DFT results

| compound | space group | system | method | remark | result |
|---|---|---|---|---|---|
| trigonal CaBAsO5 | No. 152 | - | SevenNet-l3i5 (machine-learned potential) | - | elastic constant C11 116.7 GPa; elastic constant C12 86.52 GPa; elastic constant C13 45.30 GPa; elastic constant C33 210.7 GPa; elastic constant C44 3.16 GPa |
| tetragonal InSbSe2 | No. 123 | - | DFT-r2SCAN | doubtful: the cell is unstable against strain in DFT | elastic constant C11 64.36 GPa; elastic constant C12 64.98 GPa; elastic constant C13 47.39 GPa; elastic constant C33 85.42 GPa; elastic constant C44 10.66 GPa; shear modulus (Hill average) 21.01 GPa |
| Fe8Li3ZnGe4 | I4/mmm | - | MACE-MPA-0 (machine-learned potential) | - | elastic constant C11 65.84 GPa; elastic constant C12 95.35 GPa; elastic constant C13 47.21 GPa; elastic constant C33 105.0 GPa; elastic constant C44 67.78 GPa |
| cubic LaPb | No. 221 | - | HSEsol+SOC | doubtful: the cell is unstable against strain in DFT | elastic constant C11 10.26 GPa; elastic constant C12 78.43 GPa; elastic constant C44 -6.58 GPa |
| SiCl4 | I-43m | - | vdW-DF3-opt2 | - | elastic constant C11 5.02 GPa; elastic constant C12 6.19 GPa; elastic constant C44 6.58 GPa |
| tetragonal TiGe | No. 123 | - | DFT-r2SCAN | doubtful: the cell is unstable against strain in DFT | elastic constant C11 213.1 GPa; elastic constant C12 65.30 GPa; elastic constant C13 92.22 GPa; elastic constant C33 227.0 GPa; elastic constant C44 30.06 GPa |
| tetragonal NbTaGe | No. 139 | - | MACE-MPA-0 (machine-learned potential) | - | elastic constant C11 193.5 GPa; elastic constant C12 204.5 GPa; elastic constant C13 136.7 GPa; elastic constant C33 373.0 GPa; elastic constant C44 51.55 GPa |
| cubic LuN2 | No. 225 | constrained to the NpN2 lattice | DFT (LDA) | doubtful | elastic constant C11 0.01 GPa |
| trigonal CaGe2S3 | No. 164 | - | SevenNet-0 (machine-learned potential) | - | elastic constant C11 -137.6 GPa; elastic constant C12 307.6 GPa; elastic constant C13 49.69 GPa; elastic constant C33 73.65 GPa; elastic constant C44 -277.2 GPa |
| TaPd2In | P4/mmm | - | DFT-PBEsol | doubtful: the cell is unstable against strain in DFT | elastic constant C11 144.6 GPa; elastic constant C12 173.0 GPa; elastic constant C13 141.2 GPa; elastic constant C33 180.4 GPa; elastic constant C44 46.55 GPa |
| SrMnSi | P4/nmm | - | SevenNet-0 (machine-learned potential) | - | elastic constant C11 53.56 GPa; elastic constant C12 1.87 GPa; elastic constant C13 -0.19 GPa; elastic constant C33 -0.30 GPa; elastic constant C44 -0.08 GPa |
| cubic CuNb | No. 221 | constrained to the CuHf lattice | SevenNet-l3i5 (machine-learned potential) | - | elastic constant C11 78.75 GPa; elastic constant C12 99.51 GPa; elastic constant C44 57.83 GPa |
| Pd3Sn | Fm-3m | - | DFT-PBEsol | doubtful: the cell is unstable against strain in DFT | elastic constant C11 165.2 GPa; elastic constant C12 186.0 GPa; elastic constant C44 88.87 GPa |
| tetragonal LaGaO | No. 129 | - | MACE-MPA-0 (machine-learned potential) | - | elastic constant C11 88.05 GPa; elastic constant C12 22.63 GPa; elastic constant C13 25.96 GPa; elastic constant C33 57.19 GPa; elastic constant C44 -37.62 GPa |
| BaCdAu2As2 | P-3m1 | - | PET-OMat-S (machine-learned potential) | - | elastic constant C11 115.4 GPa; elastic constant C12 60.09 GPa; elastic constant C13 37.43 GPa; elastic constant C33 58.00 GPa; elastic constant C44 -17.97 GPa |
| rhombohedral CaZnSSe | No. 160 | - | DFT-PBEsol | doubtful: the cell is unstable against strain in DFT | elastic constant C11 63.04 GPa; elastic constant C12 38.20 GPa; elastic constant C13 36.21 GPa; elastic constant C33 88.36 GPa; elastic constant C44 -5.48 GPa |
| rhombohedral ZnGeN2 | No. 166 | - | PET-OMAD-S (machine-learned potential) | - | elastic constant C11 122.0 GPa; elastic constant C12 40.21 GPa; elastic constant C13 72.57 GPa; elastic constant C33 375.6 GPa; elastic constant C44 -88.76 GPa |
| tetragonal Pd4NiAgIn6 | No. 139 | - | SevenNet-0 (machine-learned potential) | - | elastic constant C11 128.7 GPa; elastic constant C12 87.05 GPa; elastic constant C13 100.2 GPa; elastic constant C33 107.8 GPa; elastic constant C44 -31.44 GPa |
| rhombohedral AgInSe2 | No. 166 | - | DFT-HSE06 | - | elastic constant C11 106.7 GPa; elastic constant C12 45.99 GPa; elastic constant C13 42.81 GPa; elastic constant C33 86.45 GPa; elastic constant C44 -38.23 GPa |
| rhombohedral CaPbF6 | No. 148 | - | DFT-PBEsol | doubtful: the cell is unstable against strain in DFT | elastic constant C11 49.57 GPa; elastic constant C12 65.51 GPa; elastic constant C13 28.44 GPa; elastic constant C33 106.0 GPa; elastic constant C44 -21.07 GPa |
| rhombohedral BaLa2Cu | No. 166 | - | PET-OMat-S (machine-learned potential) | doubtful: it relaxed to a cell whose proportions differ from the given one's by over 8% | elastic constant C11 21.89 GPa; elastic constant C12 15.00 GPa; elastic constant C13 14.40 GPa; elastic constant C33 30.74 GPa; elastic constant C44 5.76 GPa |
| hexagonal In2CN2O2 | No. 194 | - | MACE-MPA-0 (machine-learned potential) | - | elastic constant C11 140.4 GPa; elastic constant C12 143.5 GPa; elastic constant C13 114.4 GPa; elastic constant C33 204.6 GPa; elastic constant C44 16.56 GPa |
| tetragonal ordered Cs0.5K1.5S | No. 115 | constrained to the CsRb3S2 lattice | SevenNet-0 (machine-learned potential) | - | elastic constant C11 15.11 GPa; elastic constant C12 12.47 GPa; elastic constant C13 3.74 GPa; elastic constant C33 23.30 GPa; elastic constant C44 -0.86 GPa |
| CoFe7 | Fm-3m | - | DFT-HSE06 | doubtful | elastic constant C11 -102.7 GPa; elastic constant C12 292.7 GPa; elastic constant C44 -296.7 GPa |
| trigonal BaBi2S6 | No. 162 | - | MACE-MPA-0 (machine-learned potential) | - | elastic constant C11 17.01 GPa; elastic constant C12 51.04 GPa; elastic constant C13 17.27 GPa; elastic constant C33 22.00 GPa; elastic constant C44 -22.10 GPa |
| ZnS | P42/mnm | - | DFT-r2SCAN | - | elastic constant C11 75.07 GPa; elastic constant C12 76.30 GPa; elastic constant C13 56.04 GPa; elastic constant C33 143.3 GPa; elastic constant C44 28.15 GPa |
| rhombohedral RuIr2AgCu4 | No. 166 | - | SevenNet-0 (machine-learned potential) | - | elastic constant C11 268.9 GPa; elastic constant C12 156.2 GPa; elastic constant C13 116.5 GPa; elastic constant C33 266.2 GPa; elastic constant C44 31.52 GPa |
| tetragonal TaAsSe | No. 129 | constrained to the UAsSe lattice | MACE-MPA-0 (machine-learned potential) | - | elastic constant C11 54.53 GPa; elastic constant C12 55.79 GPa; elastic constant C13 32.53 GPa; elastic constant C33 -63.43 GPa; elastic constant C44 4.19 GPa |
| rhombohedral Ba2CoAu | No. 160 | - | PET-OMat-S (machine-learned potential) | - | elastic constant C11 42.22 GPa; elastic constant C12 19.80 GPa; elastic constant C13 -0.01 GPa; elastic constant C33 -0.40 GPa; elastic constant C44 -0.15 GPa |
| rhombohedral MgLa2SiO6 | No. 148 | - | DFT-PBEsol | - | elastic constant C11 264.1 GPa; elastic constant C13 100.3 GPa; elastic constant C33 352.0 GPa; elastic constant C44 90.19 GPa; hole mass (harmonic mean over directions) 1.757 m_e |
| tetragonal Hf2Nb5 | No. 139 | - | SevenNet-0 (machine-learned potential) | - | elastic constant C11 168.6 GPa; elastic constant C12 123.7 GPa; elastic constant C13 114.8 GPa; elastic constant C33 123.9 GPa; elastic constant C44 -6.22 GPa |
| Ge2HgS2Te | P-3m1 | - | MACE-MPA-0 (machine-learned potential) | - | elastic constant C11 -60.62 GPa; elastic constant C12 192.9 GPa; elastic constant C13 50.21 GPa; elastic constant C33 77.33 GPa; elastic constant C44 -861.7 GPa |